{"formula": "Zn₂GaAl₂InO₈", "sg": "C2/m, No. 12", "xc": "PBE+D3", "remark": "doubtful: it includes the strain energy of another functional's geometry", "formation energy referenced to the R3̄m phases of Zn₂GaAl₃O₈ and Zn₂GaIn₃O₈ [meV atom⁻¹]": 30.06}